First-principles data

r²SCAN run on Ta2VO6 (P42/mnm), Sn substituting for V, 1 in 4 (remark: not the ground state) finished: substitution energy = 4.2 eV
vdW-DF2 run on Ga2MnNi3 (P-3m1), (11-20) face, 8.1 Å film finished: density of states within about 0.2 eV of the Fermi level = 0.660 states/eV per atom, spin polarisation near the Fermi level = -22.63 %, largest spin moment on one atom = 3.666 μB
WC run on elemental silicon (Si) (Ia-3), substitutional As impurity, 1 in 64 finished: theoretical gap between filled and empty levels = 0.000 eV
r2SCAN+rVV10+SOC run on AuPd4Zn5 (P4/mmm) finished: density of states within about 0.2 eV of the Fermi level = 0.258 states/eV per atom
optB88-vdW run on lanthanum orthoantimonate (LaSbO4) (C2/c), (001) face, 10.2 Å film finished: electron affinity = 3.6 eV
SCAN+rVV10 run on S4Se4TaW3 (Cm), substitutional As on the Se site (site 4 of 4), 1 in 8 finished: density of states within about 0.4 eV of the Fermi level = 0.266 states/eV per atom
r2SCAN+SOC run on Bi2Ca4O (I4/mmm), substitutional Se on the Bi site, 1 in 10 finished: substitution energy = -0.7 eV
LDA run on Zn3S2Te (Imm2), (010) surface, 11.9 Å film finished: ionization potential = 5.3 eV